Task: estimate the SCAN+rVV10 result for the (110) surface of LaPt3Al2 (Cmcm) (12.7 Å film).
Answer: work function 3.9 eV

Task: estimate the DFT-r2SCAN result for the (10-10) surface of Y4Zn3Sn (R-3m) (4.4 Å film).
Answer: work function 3.3 eV

Task: estimate the MGGAC result for the (110) surface of USb (Pm-3m) (10.4 Å film).
Answer: work function 4.2 eV

Q: What does DFT-r2SCAN give for a (1 0 1)-oriented surface of tetragonal Al2NbPt3 (P4/mmm) (thickness t = 8.2 Å)?
A: The work function is 4.5 eV.

Task: estimate the DFT-HSE06 result for a (10-10)-oriented surface of hexagonal CoW (P63/mmc) (thickness t = 12.4 Å).
Answer: work function 4.8 eV

Q: What does DFT-HSE06 give for the (10-10) surface of SrCu2Sn (P63/mmc) (7.6 Å film)?
A: The work function is 3.3 eV.

Task: estimate the DFT-r2SCAN result for the (001) surface of Au4Cu4Ge (I4/mmm) (5.7 Å film).
Answer: work function 4.6 eV

Q: What does DFT-PBEsol give for a (1 0 0)-oriented surface of orthorhombic Ge2Pd2Pt (Cmc21) (thickness t = 5.7 Å)?
A: The work function is 4.8 eV.

Q: What does DFT-HSE06 give for a (1 0 0)-oriented surface of tetragonal Pt2RhZn (I4/mmm) (thickness t = 3.8 Å) (remark: doubtful)?
A: The work function is 5.1 eV.

Task: estimate the DFT-r2SCAN result for a (1 1 0)-oriented surface of tetragonal AuNi3Zn2 (P4/mmm) (thickness t = 7.9 Å).
Answer: work function 4.9 eV

Q: What does N12 give for the (001) surface of SrNiGe2 (Cmcm) (4.2 Å film)?
A: The work function is 2.9 eV.

Q: What does optB86b-vdW give for a (1 1 1)-oriented surface of L12 Pt3Zr (Pm-3m) (thickness t = 9.2 Å)?
A: The work function is 5.3 eV.

Task: estimate the DFT-r2SCAN result for a bromine dopant on a tellurium site (site 3 of 4) in a sheet of ordered HfSe1.2Te0.8 (1-in-8 replacement).
Answer: work function 4.7 eV

Task: estimate the LDA+SOC result for the (100) surface of CaGa3Al (I4mm) (13.0 Å film).
Answer: work function 4.1 eV

Task: estimate the r2SCAN+SOC result for the (101) surface of ScW (P4/nmm) (11.8 Å film).
Answer: work function 3.9 eV

Task: estimate the r2SCAN+rVV10 result for a 2D form of monoclinic Co2MnSe6 (C2/m) (2 ML).
Answer: work function 5.6 eV

Task: estimate the DFT-PBEsol result for a (1 1 0)-oriented surface of orthorhombic CGaV3 (Cmcm) (thickness t = 11.3 Å).
Answer: work function 3.7 eV

Q: What does HSEsol give for a (1 0 0)-oriented surface of triclinic Ag2Au4Pd5 (P-1) (thickness t = 9.5 Å)?
A: The work function is 5.1 eV.

Q: What does r2SCAN+SOC give for a (11-20)-oriented surface of hexagonal IrRu (P-6m2) (thickness t = 6.8 Å)?
A: The work function is 4.7 eV.

Task: estimate the DFT-PBEsol result for a (1 0 0)-oriented surface of tetragonal MgSnTm (I4/mmm) (thickness t = 4.4 Å).
Answer: work function 3.5 eV

Q: What does DFT-HSE06 give for a (1 0 0)-oriented surface of monoclinic Ge2Nb2Ni (C2/m) (thickness t = 4.3 Å)?
A: The work function is 4.3 eV.

Task: estimate the mBEEF result for a (0 0 1)-oriented surface of orthorhombic Al2CoHf (Cmcm) (thickness t = 9.9 Å).
Answer: work function 4.1 eV

Q: What does optB88-vdW give for the (101) surface of YB4 (P4/mbm) (5.2 Å film)?
A: The work function is 4.0 eV.
Experiment gives YB4 (phase not stated) a work function of 3.45 eV (1890 K, effective work function, approximate, thermionic emission).

Q: What does DFT-PBEsol give for a (1 1 0)-oriented surface of tetragonal AgAl3Ni2 (P4/mmm) (thickness t = 8.1 Å)?
A: The work function is 4.7 eV.

Q: What does DFT-r2SCAN give for a (0 0 1)-oriented surface of monoclinic AuCa4Pt (C2/c) (thickness t = 8.2 Å)?
A: The work function is 2.9 eV.

Task: estimate the DFT-PBEsol result for a (0 0 1)-oriented surface of orthorhombic MnNi5Zn6 (Immm) (thickness t = 16.9 Å).
Answer: work function 4.5 eV

Q: What does DFT-r2SCAN give for the (111) surface of CrIr3 (Pm-3m) (6.5 Å film) (remark: doubtful)?
A: The work function is 5.1 eV.

Q: What does DFT-r2SCAN give for a (0 1 0)-oriented surface of orthorhombic Ba2IrO3 (Immm) (thickness t = 8.0 Å)?
A: The work function is 2.3 eV.

Q: What does v2-sregTM give for a (1 0 0)-oriented surface of tetragonal NNiSiSr (P4/nmm) (thickness t = 7.5 Å)?
A: The work function is 3.0 eV.

Task: estimate the DFT-PBEsol result for the (100) surface of Nb3MoCN2 (Immm) (6.5 Å film).
Answer: work function 3.5 eV

Task: estimate the DFT-HSE06 result for a (010) thin film of C6Hf5Ta (approx. thickness: 15 Å, orientation: {110} (parent cubic basis), substitution: Ge for outermost C).
Answer: work function 4.9 eV

Task: estimate the r2SCAN+rVV10 result for a (0 0 1)-oriented surface of orthorhombic Ni8SbSn2 (Immm) (thickness t = 16.4 Å).
Answer: work function 4.6 eV